Simulation summary

The band of the antisymmetric Si-O stretch of OH bonded to Si (mixed with the bend of OH bonded to Si; motion of the slab's own bonds; one mode per cell) at the reacting site before the step O-H* + SiMe3Cl → O-SiMe3* + HCl on a-SiO₂ (4.1 OH/nm²) (slab model with a cell area of 1.5 nm²) was studied in r2SCAN+rVV10 (remark: one small patch, and a learned potential made the glass), where its average length of the bonds undergoing the stretching vibration equals 1.611 Å, its Cartesian interatomic force constant along the bond equals 28.8 eV/Å² and its proportion of the band due to the named motion equals 51 %.